Calculated properties

Calculations on MgLiP [P4/nmm] with PET-OMat-S (machine-learned potential) yield a formation energy of -0.70 eV atom⁻¹. Calculations on RhSBr [P3m1] with rev-vdW-DF2 yield a formation energy of -0.61 eV atom⁻¹.